First-principles data

According to r²SCAN+rVV10, wz-AlN with a cation-site Sc concentration of 41.7% ((0001) growth plane, +1% biaxial strain, disorder represented by a single quasi-random Al<sub>28</sub>Sc<sub>20</sub>N<sub>48</sub> supercell) has an effective coordination number of Al of 4.0, a mean bond length of Al of 1.917 Å, an effective coordination number of Sc of 4.0, a mean bond length of Sc of 2.086 Å, an effective coordination number of N of 3.8 and a mean bond length of N of 1.969 Å.
According to r²SCAN+rVV10, (Ca, O)-codoped Al<sub>0.67</sub>Sc<sub>0.33</sub>N in the layered hexagonal structure (buckling fixed at zero, 8.33% cation and 8.33% anion substitution, respectively) (cell and ions relaxed to zero stress, single Al<sub>28</sub>Sc<sub>16</sub>Ca<sub>4</sub>N<sub>44</sub>O<sub>4</sub> SQS cell) has an effective coordination number of Al of 4.4, a mean bond length of Al of 1.974 Å, an effective coordination number of Sc of 4.8, a mean bond length of Sc of 2.112 Å, an effective coordination number of Ca of 4.9 and a mean bond length of Ca of 2.249 Å.
At the r²SCAN+rVV10 level, wurtzite-type AlN with indium substituted on 12.5% and gadolinium on 12.5% of the cation sites (cell and ions relaxed to zero stress, single Al<sub>36</sub>In<sub>6</sub>Gd<sub>6</sub>N<sub>48</sub> SQS cell) shows an effective coordination number of Al of 4.0, a mean bond length of Al of 1.910 Å, an effective coordination number of Gd of 4.0, a mean bond length of Gd of 2.233 Å, an effective coordination number of In of 4.0 and a mean bond length of In of 2.141 Å.
At the r²SCAN+rVV10 level, wurtzite AlN with Sc on 16.7% of the cation sites ((0001) film at -1% biaxial strain, one quasi-random Al40Sc8N48 cell) shows an effective coordination number of Al of 4.0, a mean bond length of Al of 1.890 Å, an effective coordination number of Sc of 4.0, a mean bond length of Sc of 2.054 Å, an effective coordination number of N of 3.9 and a mean bond length of N of 1.907 Å.
At the r²SCAN+rVV10 level, wurtzite-type AlN with beryllium substituted on 12.5% and titanium on 12.5% of the cation sites (cell and ions relaxed to zero stress, single Al<sub>36</sub>Be<sub>6</sub>Ti<sub>6</sub>N<sub>48</sub> SQS cell) shows an effective coordination number of Al of 4.0, a mean bond length of Al of 1.885 Å, an effective coordination number of Ti of 3.9, a mean bond length of Ti of 1.914 Å, an effective coordination number of Be of 3.9 and a mean bond length of Be of 1.815 Å.
At the r²SCAN+rVV10 level, zinc-blende-type AlN alloyed with Mg and Zr at cation fractions of 12.5% and 12.5%, respectively (cell and ions relaxed to zero stress, single Al<sub>36</sub>Mg<sub>6</sub>Zr<sub>6</sub>N<sub>48</sub> SQS cell) shows an effective coordination number of Al of 4.0, a mean bond length of Al of 1.903 Å, an effective coordination number of Zr of 4.0, a mean bond length of Zr of 2.052 Å, an effective coordination number of Mg of 4.0 and a mean bond length of Mg of 2.058 Å.
According to r²SCAN+rVV10, wz-AlN with a cation-site Lu concentration of 16.7% ((0001) growth plane, +2% biaxial strain, disorder represented by a single quasi-random Al<sub>40</sub>Lu<sub>8</sub>N<sub>48</sub> supercell) has an effective coordination number of Al of 4.0, a mean bond length of Al of 1.920 Å, an effective coordination number of Lu of 4.1, a mean bond length of Lu of 2.174 Å, an effective coordination number of N of 3.8 and a mean bond length of N of 1.940 Å.
At the r²SCAN+rVV10 level, wz-AlN with a cation-site La concentration of 8.33% ((0001) growth plane, -2% biaxial strain, disorder represented by a single quasi-random Al<sub>44</sub>La<sub>4</sub>N<sub>48</sub> supercell) shows an effective coordination number of Al of 4.0, a mean bond length of Al of 1.886 Å, an effective coordination number of La of 4.0, a mean bond length of La of 2.290 Å, an effective coordination number of N of 3.7 and a mean bond length of N of 1.890 Å.
According to r²SCAN+rVV10, wurtzite AlN with Zn on 6.25% of the cation sites and compensating vacancies on 2.08% of the N sites (stress-free, one quasi-random Al45Zn3N47 cell) has an effective coordination number of Al of 3.9, a mean bond length of Al of 1.886 Å, an effective coordination number of Zn of 3.6, a mean bond length of Zn of 1.994 Å, an effective coordination number of N of 4.0 and a mean bond length of N of 1.890 Å.
According to r²SCAN+rVV10, P42/nmc-phase ZrO<sub>2</sub> with 6.25% Al cation substitution, charge-compensated by vacancies on 1.56% of O sites, plus uncompensated vacancies on another 1.56% of O sites (cell and ions relaxed to zero stress, single Zr<sub>30</sub>Al<sub>2</sub>O<sub>62</sub> SQS cell) has an effective coordination number of Al of 4.0, a mean bond length of Al of 1.823 Å, an effective coordination number of Zr of 6.5, a mean bond length of Zr of 2.147 Å, an effective coordination number of O of 3.1 and a mean bond length of O of 2.117 Å.
At the r²SCAN+rVV10 level, rs-Al<sub>0.67</sub>Sc<sub>0.33</sub>N doped with 6.25 cat.% Mg and compensated by V_N on 2.08% of the N sites (cell and ions relaxed to zero stress, single Al<sub>29</sub>Sc<sub>16</sub>Mg<sub>3</sub>N<sub>47</sub> SQS cell) shows an effective coordination number of Al of 5.7, a mean bond length of Al of 2.062 Å, an effective coordination number of Sc of 5.8, a mean bond length of Sc of 2.165 Å, an effective coordination number of Mg of 5.5 and a mean bond length of Mg of 2.151 Å.
At the r²SCAN+rVV10 level, wurtzite-type Al<sub>0.67</sub>Sc<sub>0.33</sub>N with zinc substituted on 8.33% and hafnium on 8.33% of the cation sites (cell and ions relaxed to zero stress, single Al<sub>24</sub>Sc<sub>16</sub>Hf<sub>4</sub>Zn<sub>4</sub>N<sub>48</sub> SQS cell) shows an effective coordination number of Al of 3.9, a mean bond length of Al of 1.906 Å, an effective coordination number of Sc of 4.0, a mean bond length of Sc of 2.085 Å, an effective coordination number of Hf of 4.0 and a mean bond length of Hf of 2.055 Å.
At the r²SCAN+rVV10 level, rock salt Al0.67Sc0.33N with compensating vacancies on 4.17% of the cation sites and compensating vacancies on 4.17% of the N sites (cell and ions relaxed to zero stress, single Al<sub>30</sub>Sc<sub>16</sub>N<sub>46</sub> SQS cell) shows an effective coordination number of Al of 5.6, a mean bond length of Al of 2.051 Å, an effective coordination number of Sc of 5.6, a mean bond length of Sc of 2.158 Å, an effective coordination number of N of 5.5 and a mean bond length of N of 2.083 Å.
According to r²SCAN+rVV10, layered hexagonal (held flat) AlN with Zn on 4.17% of the cation sites and V on 2.08% of the cation sites (stress-free, one quasi-random Al45Zn2VN48 cell) has an effective coordination number of Al of 4.6, a mean bond length of Al of 1.944 Å, an effective coordination number of Zn of 4.7, a mean bond length of Zn of 2.058 Å, an effective coordination number of V of 4.3 and a mean bond length of V of 1.877 Å.
At the r²SCAN+rVV10 level, tetragonal (P42/nmc) ZrO<sub>2</sub> co-doped with Al on 12.5% and Ge on 6.25% of the cation sites, with compensating vacancies on 3.12% of the O sites (cell and ions relaxed to zero stress, single Zr<sub>26</sub>Al<sub>4</sub>Ge<sub>2</sub>O<sub>62</sub> SQS cell) (remark: the tetragonal cell is distorted, and is tetragonal only on average) shows an effective coordination number of Al of 4.4, a mean bond length of Al of 1.828 Å, an effective coordination number of Zr of 6.5, a mean bond length of Zr of 2.139 Å, an effective coordination number of Ge of 4.5 and a mean bond length of Ge of 1.818 Å.
At the r²SCAN+rVV10 level, w-AlN with Ca at 6.25% of the metal sites and charge-balancing vacancies at 2.08% of the N sites (cell and ions relaxed to zero stress, single Al<sub>45</sub>Ca<sub>3</sub>N<sub>47</sub> SQS cell) shows an effective coordination number of Al of 3.9, a mean bond length of Al of 1.890 Å, an effective coordination number of Ca of 3.6, a mean bond length of Ca of 2.246 Å, an effective coordination number of N of 3.8 and a mean bond length of N of 1.894 Å.
According to r²SCAN+rVV10, sphalerite-structure AlN:Sc (29.2 at.% of cations) (cell and ions relaxed to zero stress, single Al<sub>34</sub>Sc<sub>14</sub>N<sub>48</sub> SQS cell) has an effective coordination number of Al of 4.0, a mean bond length of Al of 1.910 Å, an effective coordination number of Sc of 4.0, a mean bond length of Sc of 2.067 Å, an effective coordination number of N of 3.8 and a mean bond length of N of 1.942 Å.
At the r²SCAN+rVV10 level, B1-phase Al<sub>0.67</sub>Sc<sub>0.33</sub>N with Ge occupying 12.5% of the cation sites and 4.17% of the cation sites vacant for charge compensation (cell and ions relaxed to zero stress, single Al<sub>24</sub>Sc<sub>16</sub>Ge<sub>6</sub>N<sub>48</sub> SQS cell) shows an effective coordination number of Al of 5.7, a mean bond length of Al of 2.059 Å, an effective coordination number of Sc of 5.9, a mean bond length of Sc of 2.170 Å, an effective coordination number of Ge of 5.6 and a mean bond length of Ge of 2.038 Å.
According to r²SCAN+rVV10, zinc blende Al0.67Sc0.33N with Si on 18.8% of the cation sites and compensating vacancies on 6.25% of the cation sites (stress-free, one quasi-random Al20Sc16Si9N48 cell) has an effective coordination number of Al of 3.9, a mean bond length of Al of 1.891 Å, an effective coordination number of Sc of 4.0, a mean bond length of Sc of 2.090 Å, an effective coordination number of Si of 3.9 and a mean bond length of Si of 1.765 Å.
According to r²SCAN+rVV10, zinc blende Al0.67Sc0.33N with Ca on 6.25% of the cation sites and compensating vacancies on 2.08% of the N sites (stress-free, one quasi-random Al29Sc16Ca3N47 cell) has an effective coordination number of Al of 3.9, a mean bond length of Al of 1.906 Å, an effective coordination number of Sc of 3.9, a mean bond length of Sc of 2.077 Å, an effective coordination number of Ca of 3.7 and a mean bond length of Ca of 2.270 Å.
According to r²SCAN+rVV10, O-doped rock-salt (Fm3̄m) Al<sub>0.75</sub>Sc<sub>0.25</sub>N with 12.5% O on the anion sublattice and 4.17% charge-compensating vacancies on the cation sublattice (cell and ions relaxed to zero stress, single Al<sub>34</sub>Sc<sub>12</sub>N<sub>42</sub>O<sub>6</sub> SQS cell) has an effective coordination number of Al of 5.8, a mean bond length of Al of 2.039 Å, an effective coordination number of Sc of 5.9, a mean bond length of Sc of 2.146 Å, an effective coordination number of N of 5.7 and a mean bond length of N of 2.065 Å.
At the r²SCAN+rVV10 level, wurtzite AlN with In on 4.17% of the cation sites and Y on 4.17% of the cation sites (stress-free, one quasi-random Al44In2Y2N48 cell) shows an effective coordination number of Al of 4.0, a mean bond length of Al of 1.897 Å, an effective coordination number of In of 4.0, a mean bond length of In of 2.114 Å, an effective coordination number of Y of 4.0 and a mean bond length of Y of 2.183 Å.
At the r²SCAN+rVV10 level, scandium-doped AlN, hexagonal BN-like polymorph with planarity enforced, 50% cation-site doping (pinned to the wurtzite polymorph's (0001) surface mesh, biaxial in-plane strain of 0%, cation disorder from a single Al<sub>24</sub>Sc<sub>24</sub>N<sub>48</sub> SQS) shows an effective coordination number of Al of 3.9, a mean bond length of Al of 1.915 Å, an effective coordination number of Sc of 4.6, a mean bond length of Sc of 2.085 Å, an effective coordination number of N of 4.1 and a mean bond length of N of 1.990 Å.
According to r²SCAN+rVV10, layered hexagonal AlN alloyed with Mg and Ti (8.33% and 8.33% of the cation sublattice, respectively), flat layers imposed (cell and ions relaxed to zero stress, single Al<sub>40</sub>Mg<sub>4</sub>Ti<sub>4</sub>N<sub>48</sub> SQS cell) has an effective coordination number of Al of 4.7, a mean bond length of Al of 1.950 Å, an effective coordination number of Mg of 4.9, a mean bond length of Mg of 2.067 Å, an effective coordination number of Ti of 4.8 and a mean bond length of Ti of 1.977 Å.
According to r²SCAN+rVV10, wurtzite AlN with Zn on 25% of the cation sites and Mo on 8.33% of the cation sites (stress-free, one quasi-random Al32Zn12Mo4N48 cell) has an effective coordination number of Al of 3.9, a mean bond length of Al of 1.886 Å, an effective coordination number of Mo of 3.8, a mean bond length of Mo of 1.867 Å, an effective coordination number of Zn of 3.7 and a mean bond length of Zn of 2.006 Å.
At the r²SCAN+rVV10 level, wurtzite-type AlN with zinc substituted on 16.7% and zirconium on 16.7% of the cation sites (cell and ions relaxed to zero stress, single Al<sub>32</sub>Zn<sub>8</sub>Zr<sub>8</sub>N<sub>48</sub> SQS cell) shows an effective coordination number of Al of 3.9, a mean bond length of Al of 1.899 Å, an effective coordination number of Zn of 3.9, a mean bond length of Zn of 2.037 Å, an effective coordination number of Zr of 4.0 and a mean bond length of Zr of 2.064 Å.
At the r²SCAN+rVV10 level, Hf<sub>0.5</sub>Zr<sub>0.5</sub>O<sub>2</sub>:Al (6.25 cat%) in the monoclinic P21/c phase with compensating V_O on 1.56% of sites (in-plane cell vectors of the polar phase's (001) plane scaled by +3% biaxial strain, own orientation of lowest energy, one special quasi-random Hf<sub>15</sub>Zr<sub>15</sub>Al<sub>2</sub>O<sub>63</sub> cell) shows an effective coordination number of Al of 5.0, a mean bond length of Al of 1.916 Å, an effective coordination number of Hf of 6.5, a mean bond length of Hf of 2.125 Å, an effective coordination number of Zr of 6.4 and a mean bond length of Zr of 2.133 Å.
According to r²SCAN+rVV10, wurtzite AlN with Hf on 4.17% of the cation sites and C on 4.17% of the anion sites (stress-free, one quasi-random Al46Hf2C2N46 cell) has an effective coordination number of Al of 4.0, a mean bond length of Al of 1.897 Å, an effective coordination number of Hf of 4.1, a mean bond length of Hf of 2.070 Å, an effective coordination number of N of 4.0 and a mean bond length of N of 1.899 Å.
At the r²SCAN+rVV10 level, polar orthorhombic (Pca21) ZrO2 with Al on 9.38% of the cation sites and V on 9.38% of the cation sites (stress-free, one quasi-random Zr26Al3V3O64 cell) (remark: the polar phase is strongly distorted) shows an effective coordination number of Al of 4.8, a mean bond length of Al of 1.902 Å, an effective coordination number of Zr of 6.2, a mean bond length of Zr of 2.122 Å, an effective coordination number of V of 4.5 and a mean bond length of V of 1.807 Å.
According to r²SCAN+rVV10, Al-doped polar orthorhombic HfO<sub>2</sub> (Pca2₁) with Al on 6.25% of cation sites and charge-compensating vacancies on 1.56% of O sites ((001) growth plane, +1% biaxial strain, disorder represented by a single quasi-random Hf<sub>30</sub>Al<sub>2</sub>O<sub>63</sub> supercell) has an effective coordination number of Al of 4.9, a mean bond length of Al of 1.899 Å, an effective coordination number of Hf of 6.5, a mean bond length of Hf of 2.128 Å, an effective coordination number of O of 3.3 and a mean bond length of O of 2.111 Å.
According to r²SCAN+rVV10, wurtzite Al0.75Sc0.25N with Ga on 8.33% of the cation sites ((0001) film at 0% biaxial strain, one quasi-random Al32Sc12Ga4N48 cell) has an effective coordination number of Al of 4.0, a mean bond length of Al of 1.901 Å, an effective coordination number of Ga of 4.0, a mean bond length of Ga of 1.956 Å, an effective coordination number of Sc of 4.0 and a mean bond length of Sc of 2.073 Å.
At the r²SCAN+rVV10 level, wz-Al<sub>0.75</sub>Sc<sub>0.25</sub>N with a cation-site Y concentration of 16.7% (cell and ions relaxed to zero stress, single Al<sub>28</sub>Sc<sub>12</sub>Y<sub>8</sub>N<sub>48</sub> SQS cell) shows an effective coordination number of Al of 3.9, a mean bond length of Al of 1.917 Å, an effective coordination number of Y of 4.1, a mean bond length of Y of 2.218 Å, an effective coordination number of Sc of 4.0 and a mean bond length of Sc of 2.096 Å.